{"formula": "CaMg2PAs", "sg": "P3m1, #156", "xc": "r²SCAN", "bulk modulus [GPa]": 59}
{"formula": "Hf2Sn3S10", "sg": "P-3m1", "xc": "rVV10", "bulk modulus [GPa]": 38}
{"formula": "AgInSnTe2Se2", "sg": "P1, #1", "xc": "MACE-MPA-0+D3(BJ) (machine-learned potential)", "bulk modulus [GPa]": 31}
{"formula": "AlB2N2P", "sg": "I-4m2, #119", "xc": "PET-OMat-S (machine-learned potential)", "bulk modulus [GPa]": 202}
{"formula": "C4F12P2", "sg": "P-1", "xc": "rVV10", "bulk modulus [GPa]": 12}
{"formula": "TaSe2F", "sg": "Imma, #74", "xc": "SevenNet-0 (machine-learned potential)", "bulk modulus [GPa]": 62}
{"formula": "Nb3W", "sg": "Fm-3m, #225", "xc": "PET-MAD-S 1.6 (machine-learned potential)", "bulk modulus [GPa]": 140}
{"formula": "In3Ga4SbAs6", "sg": "Cm, #8", "xc": "GGA-PBEsol", "bulk modulus [GPa]": 59}
{"formula": "CuZn2Al", "sg": "I-4m2", "xc": "GGA-PBEsol", "bulk modulus [GPa]": 106}
{"formula": "Li2InBiCl6", "sg": "R-3, #148", "xc": "SevenNet-l3i5 (machine-learned potential)", "bulk modulus [GPa]": 15}
{"formula": "Cs2ThPbS4", "sg": "P2/m", "xc": "GGA-PBEsol", "bulk modulus [GPa]": 40}
{"formula": "TaAu3Zn2", "sg": "P4/mmm, #123", "xc": "GGA-PBEsol", "bulk modulus [GPa]": 162}